Calculated properties

[GGA-PBEsol] Al5Ga3PAs7 (R3m): volume per atom = 22.5 Å³/atom
[MS-PBEl] C48H26N20 (P-1), at 4.5 GPa (remark: doubtful: the gap is so narrow that the bands may be crossed or inverted): theoretical minimum direct band gap = 0.172 eV
[LDA] alpha-CF4 (C2/c), at 2 GPa: electron effective mass m* = 1.74 mₑ
[WC] vanadium telluride (VTe) (Cmcm), +2.4% uniaxial strain along [100], other dimensions held: maximum spin magnetic moment on a single atom = 1.882 Bohr magnetons
[r²SCAN] CoMn intermetallic (P4/mmm) (remark: doubtful: the cell isn't fully relaxed): magnetic moment = 0.71 Bohr magnetons per atom
[r²SCAN] lithium niobium vanadium telluride (Li2NbVTe4) (P-6m2): G_Hill = 34.75 GPa, modulus of elasticity (Hill average) = 85.35 GPa, second-order elastic constant C11 = 110.7 GPa, second-order elastic constant C12 = 30.15 GPa, second-order elastic constant C13 = 29.06 GPa
[MACE-MPA-0 (machine-learned potential)] zirconium hafnium gallium carbide (ZrHfGaC) (P3m1): G_Hill = 75.26 GPa, modulus of elasticity (Hill average) = 187.0 GPa, second-order elastic constant C11 = 245.3 GPa, second-order elastic constant C12 = 90.46 GPa, second-order elastic constant C13 = 67.50 GPa, second-order elastic constant C33 = 170.9 GPa
[AM05] rubidium lead telluride (Rb2PbTe2) (Ibam): hole effective mass mh* harmonically averaged over directions = 1.637 mₑ